Simulation summary

[HSE06 ΔSCF on r2SCAN+rVV10 geometries] AlN(10-10), with one OH on each top Al and one H on each top N, Al atom (bonded to 3 Cl, and to O of the surface) of intact adsorbed AlCl3, coverage 1.08 per nm² (remark: not checked against measurements; the surface is metastable, as it has a lower form; a bond of the surface opens): core-level Al 2p3/2 binding-energy shift (relative to Al bonded to 3 Cl in gaseous AlCl3) = -3.69 eV
[HSE06 ΔSCF on r2SCAN+rVV10 geometries] fluorinated (-111) face of monoclinic-phase HfO2 carrying 18.3 fluorine atoms per square nanometer, Al atom (bonded to 2 C and Cl, and to F of the surface) of intact adsorbed AlMe2Cl, coverage = 0.76/nm2 (remark: not checked against measurements; the surface is metastable, as it has a lower form; a bond of the surface opens): core-level Al 2p3/2 binding-energy shift (relative to Al bonded to 2 C and Cl in gaseous AlMe2Cl) = -0.72 eV
[r2SCAN ΔSCF on r2SCAN+rVV10 geometries] amorphous Al2O3 with 7.2 F per nm², surface Al atom (bonded to 3 O and F, and to F of the adsorbate; 3.2 Å below the adsorbate-free surface's top heavy atom) beside reacted F2 (split into 2 × F (on Al)), coverage 0.90 per nm² (remark: its lab check passed, but had no case like this; one small patch, and a learned potential made the glass; the surface is metastable, as it has a lower form; other products may be lower): core-level Al 2p3/2 binding-energy shift (relative to the substrate's own line) = 0.89 eV, initial-state part of the Al 2p3/2 shift (relative to the substrate's own line) = 0.54 eV, final-state (screening) part of the Al 2p3/2 shift (relative to the substrate's own line) = 0.35 eV
[r2SCAN ΔSCF on r2SCAN+rVV10 geometries] bare Pt(111), Al atom (in AlCl2; bonded to 2 Cl, and to 2 Pt of the surface) of the adsorbed product of the step AlCl3 → AlCl2* + Cl*, coverage 0.94 per nm² (remark: not checked against measurements; the program warned about the relaxation's electronic state; the product may have lower forms): core-level Al 2p3/2 binding-energy shift (relative to Al bonded to 3 Cl in gaseous AlCl3, after adding the adsorbate-free surface's work function) = -3.71 eV, initial-state part of the Al 2p3/2 shift (relative to Al bonded to 3 Cl in gaseous AlCl3, after adding the adsorbate-free surface's work function) = -0.73 eV, final-state (screening) part of the Al 2p3/2 shift (relative to Al bonded to 3 Cl in gaseous AlCl3, after adding the adsorbate-free surface's work function) = -2.98 eV
[PBEsol ΔSCF on r2SCAN+rVV10 geometries] Ir(111)-(2×2)-O (θ = 1/4, fcc sites), Al atom (bonded to C and 2 Cl, and to O of the surface) of intact adsorbed AlMeCl2, coverage = 0.98/nm2 (remark: not checked against measurements; at best metastable, as a reacted form is lower): core-level Al 2p3/2 binding-energy shift (relative to Al bonded to C and 2 Cl in gaseous AlMeCl2, after adding the adsorbate-free surface's work function) = -2.37 eV